DFT results

Within PW91, the (001) surface of Ta3N5 [Cmcm] (20.7 Å film) (remark: doubtful: it includes the strain energy of another functional's geometry) is found to have a surface energy σ of 1.7 J/m².
Within LAK, lead(II) sulfide(11-20) [P6_3mc] (8.2 Å thick film) (remark: doubtful: it includes the strain energy of another functional's geometry) is found to have a surface energy σ of 0.3 J/m².
hafnia(001) [Pbca] (15.2 Å thick film) was studied in PET-OMAD-S (machine-learned potential), where its surface energy σ equals 1.7 J/m².
Al2CS(11-20) [R3m] (13.8 Å thick film) was studied in LDA (remark: doubtful: it includes the strain energy of another functional's geometry), where its surface energy σ equals 1.4 J/m².
Within PBE, the (101) surface of gamma-TiCu [P4/nmm] (8.3 Å film) is found to have a surface energy σ of 2.2 J/m².
Within PBE, the (10-10) surface of Sc2YN3 [P-3m1] (11.3 Å film) (remark: doubtful: it includes the strain energy of another functional's geometry) is found to have a surface energy σ of 2.9 J/m².
Within PBE, orthorhombic tin monosulfide(010) [Pnma] (4.0 Å thick film) is found to have a surface energy σ of 0.2 J/m².
Within LDA, zirconium silicon selenide(101) [P4/nmm] (13.2 Å thick film) (remark: doubtful: it includes the strain energy of another functional's geometry) is found to have a surface energy σ of 1.7 J/m².
Within PBE, Ni3In2Bi2(001) [C2/m] (10.2 Å thick film) (remark: doubtful: it includes the strain energy of another functional's geometry) is found to have a surface energy σ of 0.5 J/m².
Within r2SCAN, B1 lithium chloride(110) (3.6 Å thick film) is found to have a surface energy σ of 0.3 J/m².
Within r²SCAN+D3(BJ)-ATM, Nb2Se3(010) [P2_1/m] (3.4 Å thick film) is found to have a surface energy σ of 0.8 J/m².
Within SevenNet-l3i5 (machine-learned potential), YScN2(110) [P4/mmm] (16.5 Å thick film) is found to have a surface energy σ of 0.8 J/m².
Within rev-vdW-DF2, the (001) surface of C54 TiGe2 [Fddd] (10.9 Å film) (remark: doubtful: it includes the strain energy of another functional's geometry) is found to have a surface energy σ of 1.7 J/m².
copper(111) [Fm-3m] (10.5 Å thick film) was studied in SevenNet-0 (machine-learned potential), where its surface energy σ equals 1.3 J/m². Measurements on Cu (Fm-3m) find a mean surface energy of 1.65 J/m² (solid-vapour).
PdTeSe(11-20) [P3m1] (3.9 Å thick film) was studied in PET-MAD-S 1.6 (machine-learned potential), where its surface energy σ equals 0.4 J/m².
Within LAK, the (110) surface of HfMoN2O2 [C2/m] (11.2 Å film) (remark: doubtful: it includes the strain energy of another functional's geometry) is found to have a surface energy σ of 0.5 J/m².
Within MACE-MPA-0 (machine-learned potential), the (110) surface of B2 ScAg [Pm-3m] (12.0 Å film) is found to have a surface energy σ of 1.1 J/m².
Within SevenNet-l3i5 (machine-learned potential), calcium sulfate(110) [F-43m] (9.1 Å thick film) is found to have a surface energy σ of 0.4 J/m².
Within revPBE, zinc blende indium phosphide(110) [F-43m] (6.3 Å thick film) (remark: doubtful: it includes the strain energy of another functional's geometry) is found to have a surface energy σ of 0.5 J/m². As measured, it has a surface energy of 0.86 J/m² ((110) face, fracture surface energy).
Within PBE, the (11-20) surface of WSiC2 [R3m] (4.7 Å film) is found to have a surface energy σ of 1.9 J/m².
Within PBE, Heusler MnNi2Ge(110) (4.1 Å thick film) is found to have a surface energy σ of 1.3 J/m².
The (100) surface of Ga5P2As3 [Imm2] (3.9 Å film) was studied in PBEsol+D3 (remark: doubtful: it includes the strain energy of another functional's geometry), where its surface energy σ equals 0.8 J/m².
Within EAM (force field), PdAu(10-10) [R-3m] (4.9 Å thick film) is found to have a surface energy σ of 1.3 J/m².
Within PBEsol+D3(BJ), In3AsSb2(11-20) [P-3m1] (4.1 Å thick film) (remark: doubtful: it includes the strain energy of another functional's geometry) is found to have a surface energy σ of 0.7 J/m².